perovskite CaTiO3(001) surface (Pnma, #62), 5.3 Å slab; DFT-HSE06; electron affinity 2.42 eV
Pb3CdTe4 (R-3m), neutral Te interstitial, 32-atom cell, from the pure elements; DFT (LDA) (remark: doubtful: it includes the strain energy of another functional's geometry); formation energy 2.03 eV
sinoite (Si2N2O), (010) surface, 5.5 Å slab; PBEsol+D3; surface energy 2.49 J/m2
ThCr2Si2-type BaPd2As2; DFT-r2SCAN; density of states within about 0.4 eV of the Fermi level 0.461 states/eV per atom
tetragonal BaNbMnAs2(100) surface (I-4m2, #119), 4.0 Å slab; DFT-PBEsol; magnetic moment 0.38 μB/atom
orthorhombic ordered InP0.75Sb0.25 (Amm2, #38), neutral vacant In site (next to 3 P and 1 Sb), vs. pure elements, 32 atoms/cell; MACE-MPA-0 (machine-learned potential); formation energy 1.65 eV
Hf6FeSb2 (P-62m); DFT-PBE; density of states within about 0.4 eV of the Fermi level 0.809 states/eV per atom
rhombohedral TiVAl2O6 (R-3, #148), neutral vacant O site, 40 atoms per supercell; DFT-PBEsol; mean outward shift of the defect site's first shell of neighbours -0.057 Å; largest shift of a host atom 0.183 Å
cubic Ta3TiC4 (Pm-3m, #221), Mn-on-Ti substitution, on 1 of 4 sublattice sites; PET-OMat-S (machine-learned potential); substitution energy 2.92 eV
WCu (P4/nmm), (100) surface, 7.9 Å film; DFT-PBEsol; surface energy 2.86 J/m2
trigonal InBNAs (P3m1, #156), S-on-N substitution, 11.1% S doping; DFT-PBEsol; lattice constant a 3.471 Å; lattice constant c 5.864 Å; mean distance from the doped site to its nearest neighbour 1.931 Å; change in volume per atom 3.403 %
Cd2Zn2SnGeO8 (Pmm2); PW91 (remark: doubtful: it includes the strain energy of another functional's geometry); formation energy -1.40 eV/atom